[GAM] AsSCl in P63mc: mean high-frequency relative permittivity = 8.285, directionally averaged long-wavelength refractive index = 2.878
[DFT-PBEsol] Cs2ThI6 in P-3m1: mean high-frequency relative permittivity = 3.993, directionally averaged long-wavelength refractive index = 1.998, birefringence (n_e − n_o) = -0.038
[DFT (LDA)] Rb2NaRhI6 in P-3m1 (remark: doubtful): mean high-frequency relative permittivity = 4.681, directionally averaged long-wavelength refractive index = 2.163
[DFT-PBEsol] Al2GaAs3 in R3 (remark: doubtful): mean high-frequency relative permittivity = 10.61, directionally averaged long-wavelength refractive index = 3.257
[DFT-PBEsol] B5P2AsSb2 in R3m (remark: doubtful): mean high-frequency relative permittivity = 10.44, lattice thermal conductivity (κ_xx + κ_yy + κ_zz)/3 at 300 K = 147.1 W/m-K, 300 K lattice thermal conductivity (LTC) transverse to the c axis = 194.1 W/m-K, phonon thermal conductivity along the c-axis at 300 K = 52.96 W/m-K, average κ_L at 300 K (isotopically pure) = 168.5 W/m-K, directionally averaged long-wavelength refractive index = 3.232
[DFT-r2SCAN] BeMg3S4 in P-43m: mean high-frequency relative permittivity = 4.054, directionally averaged long-wavelength refractive index = 2.014, birefringence (n_e − n_o) = 0.000
[DFT-PBEsol] Sr3ZnN2O in P4/mmm (remark: doubtful): mean high-frequency relative permittivity = 5.721, directionally averaged long-wavelength refractive index = 2.392
[DFT (LDA)] copper(I) tetracyanoborate in P-43m: mean high-frequency relative permittivity = 3.177, directionally averaged long-wavelength refractive index = 1.782, birefringence (n_e − n_o) = 0.000